DFT results

| compound | system | method | remark | minimum segregation energy over all sites, relative to a substitutional site in bulk Cu (negative if bound) [eV] |
|---|---|---|---|---|
| V solute atom at the [001] symmetric tilt Σ5 (310) grain boundary in face-centred cubic Cu | one solute atom per 0.81 nm² | r2SCAN | this method missed its lab check | -0.65 |
| Na at the Cu(111)/TiN(111) coincidence interface with N-terminated TiN | one solute atom per 0.66 nm², matched at 4:3 surface cells, rotated by 30°, TiN strained by -2.4% and -2.4% | r2SCAN | not checked against measurements; an idealized interface, with no sites tried inside the TiN; the two sides sheared, so it depends on the coverage | -1.25 |